{"formula": "BaCuIn", "sg": "#62", "xc": "r²SCAN", "interband ε2 at 3 eV": 11, "interband ε2 at 5 eV": 4.3}
{"formula": "PbY5Te4", "sg": "I4/m", "xc": "r2SCAN+rVV10", "interband ε2 at 3 eV": 6.3, "interband ε2 at 5 eV": 8.2}
{"formula": "CuNiTe4", "sg": "C2/m", "xc": "r²SCAN", "interband ε2 at 3 eV": 7.6, "interband ε2 at 5 eV": 4.8}
{"formula": "LaAl12", "sg": "I4/mmm", "xc": "r²SCAN", "interband ε2 at 0.5 eV": 221, "interband ε2 at 0.75 eV": 141, "interband ε2 at 1 eV": 97, "interband ε2 at 1.25 eV": 73, "interband ε2 at 1.5 eV": 58, "interband ε2 at 2 eV": 29}
{"formula": "Y3BiP2", "sg": "#164", "xc": "r2SCAN+rVV10", "interband ε2 at 3 eV": 9.6, "interband ε2 at 5 eV": 9.7}
{"formula": "Mn3Fe", "sg": "I4/mmm", "xc": "r²SCAN", "interband ε2 at 3 eV": 19, "interband ε2 at 5 eV": 6.8}
{"formula": "Y2Ru3Ge5", "sg": "Ibam", "xc": "r²SCAN", "interband ε2 at 3 eV": 15, "interband ε2 at 5 eV": 11}
{"formula": "Pd2RhSb", "sg": "#216", "xc": "r²SCAN", "interband ε2 at 3 eV": 9.3, "interband ε2 at 5 eV": 6.4}
{"formula": "Sc6GeP2Se3", "sg": "C2/m", "xc": "r²SCAN", "interband ε2 at 3 eV": 8.4, "interband ε2 at 5 eV": 9.0}
{"formula": "Ca2Rh3PtSi4", "sg": "#115", "xc": "r²SCAN", "interband ε2 at 3 eV": 8.4, "interband ε2 at 5 eV": 5.8}
{"formula": "Mg3NiGa3Ge2", "sg": "#189", "xc": "r²SCAN", "interband ε2 at 0.5 eV": 10, "interband ε2 at 0.75 eV": 24, "interband ε2 at 1 eV": 25, "interband ε2 at 1.25 eV": 33, "interband ε2 at 1.5 eV": 33, "interband ε2 at 2 eV": 39}
{"formula": "SrMg2GeSi", "sg": "#107", "xc": "r²SCAN", "interband ε2 at 0.5 eV": 8.6, "interband ε2 at 0.75 eV": 6.2, "interband ε2 at 1 eV": 6.6, "interband ε2 at 1.25 eV": 7.4, "interband ε2 at 1.5 eV": 14, "interband ε2 at 2 eV": 17}
{"formula": "MgIrSn", "sg": "Pnma", "xc": "r²SCAN", "interband ε2 at 0.5 eV": 30, "interband ε2 at 0.75 eV": 26, "interband ε2 at 1 eV": 18, "interband ε2 at 1.25 eV": 14, "interband ε2 at 1.5 eV": 17, "interband ε2 at 2 eV": 14}
{"formula": "YbIrGe", "sg": "Pnma", "xc": "r²SCAN", "interband ε2 at 0.5 eV": 61, "interband ε2 at 0.75 eV": 35, "interband ε2 at 1 eV": 28, "interband ε2 at 1.25 eV": 23, "interband ε2 at 1.5 eV": 20, "interband ε2 at 2 eV": 15}
{"formula": "TiFeCuSn", "sg": "F-43m", "xc": "r²SCAN", "interband ε2 at 3 eV": 17, "interband ε2 at 5 eV": 11}
{"formula": "LaPt2CuGa2", "sg": "#65", "xc": "r²SCAN", "interband ε2 at 0.5 eV": 80, "interband ε2 at 0.75 eV": 45, "interband ε2 at 1 eV": 31, "interband ε2 at 1.25 eV": 18, "interband ε2 at 1.5 eV": 14, "interband ε2 at 2 eV": 11}
{"formula": "RhAg8", "sg": "#139", "xc": "r²SCAN", "interband ε2 at 0.5 eV": 50, "interband ε2 at 0.75 eV": 33, "interband ε2 at 1 eV": 39, "interband ε2 at 1.25 eV": 29, "interband ε2 at 1.5 eV": 27, "interband ε2 at 2 eV": 16}
{"formula": "Ag2CuGeTe4", "sg": "I-4", "xc": "r2SCAN+rVV10", "interband ε2 at 0.5 eV": 14, "interband ε2 at 0.75 eV": 12, "interband ε2 at 1 eV": 5.4, "interband ε2 at 1.25 eV": 6.5, "interband ε2 at 1.5 eV": 6.8, "interband ε2 at 2 eV": 5.1}
{"formula": "BaRuIrGe2", "sg": "#119", "xc": "r²SCAN", "interband ε2 at 3 eV": 11, "interband ε2 at 5 eV": 5.6}
{"formula": "Nb2AuN", "sg": "Cmcm", "xc": "r²SCAN", "interband ε2 at 3 eV": 18, "interband ε2 at 5 eV": 8.2}
{"formula": "Mg5Ag6Ge", "sg": "#71", "xc": "r²SCAN", "interband ε2 at 3 eV": 8.8, "interband ε2 at 5 eV": 2.3}
{"formula": "LaNiGa6", "sg": "#123", "xc": "r²SCAN", "interband ε2 at 0.5 eV": 72, "interband ε2 at 0.75 eV": 47, "interband ε2 at 1 eV": 30, "interband ε2 at 1.25 eV": 27, "interband ε2 at 1.5 eV": 25, "interband ε2 at 2 eV": 25}
{"formula": "B2 ScRu", "sg": "#221", "xc": "r²SCAN", "interband ε2 at 3 eV": 11, "interband ε2 at 5 eV": 11}
{"formula": "Mg2Ni3In2", "sg": "R-3m", "xc": "r²SCAN", "interband ε2 at 3 eV": 15, "interband ε2 at 5 eV": 6.7}
{"formula": "BaAgGe", "sg": "Pmma", "xc": "r²SCAN", "interband ε2 at 3 eV": 11, "interband ε2 at 5 eV": 5.1}
{"formula": "TaNb2Si6", "sg": "#21", "xc": "r²SCAN", "interband ε2 at 3 eV": 22, "interband ε2 at 5 eV": 20}
{"formula": "Y6Ge2SbSe3", "sg": "#12", "xc": "r2SCAN+rVV10", "interband ε2 at 3 eV": 8.8, "interband ε2 at 5 eV": 8.1}
{"formula": "NbRh5Si", "sg": "P4/mmm", "xc": "r²SCAN", "interband ε2 at 3 eV": 29, "interband ε2 at 5 eV": 8.4}
{"formula": "YSc5Cu6", "sg": "Immm", "xc": "r²SCAN", "interband ε2 at 3 eV": 7.4, "interband ε2 at 5 eV": 8.3}
{"formula": "Sc2Pt2In3Al", "sg": "#8", "xc": "r²SCAN", "interband ε2 at 0.5 eV": 35, "interband ε2 at 0.75 eV": 27, "interband ε2 at 1 eV": 31, "interband ε2 at 1.25 eV": 34, "interband ε2 at 1.5 eV": 27, "interband ε2 at 2 eV": 19}
{"formula": "Ag5Au4In", "sg": "#12", "xc": "r²SCAN", "interband ε2 at 0.5 eV": 98, "interband ε2 at 0.75 eV": 42, "interband ε2 at 1 eV": 18, "interband ε2 at 1.25 eV": 9.7, "interband ε2 at 1.5 eV": 5.9, "interband ε2 at 2 eV": 4.9}
{"formula": "La3Ni4Al2", "sg": "C2/m", "xc": "r²SCAN", "interband ε2 at 0.5 eV": 81, "interband ε2 at 0.75 eV": 53, "interband ε2 at 1 eV": 35, "interband ε2 at 1.25 eV": 29, "interband ε2 at 1.5 eV": 25, "interband ε2 at 2 eV": 19}